Simulation summary

Calculations on a (11-20)-oriented rhombohedral LiVSe2 surface (R3m) (10.1 Å thick film) with DFT-LDA yield a computed smallest direct gap of 0.412 eV.